| compound | case | functional | length of the new Al-O bond in the product [Å] | length of the new H-O bond in the product [Å] |
|---|---|---|---|---|
| (101) surface of α-cristobalite SiO$_2$ with 4.9 Q³ silanols per nm² | reaction O-Al(OH)(OiPr)* + H2O → O-Al(OH)2* + iPrOH (co-reactant's ligand exchange; following O-H* + AlMe2(OiPr) → O-AlMe(OiPr)* + CH4 and then O-AlMe(OiPr)* + H2O → O-Al(OH)(OiPr)* + CH4; the grafted Al is bonded to one O and one OH of the surface), calculated in a cell of 1.63 square nanometers | r²SCAN+rVV10 | 1.70 | 0.97 |